Simulation summary

PbMgO3 in R3c
functional: DFT (r2SCAN)
energy of formation: -1.8 eV per atom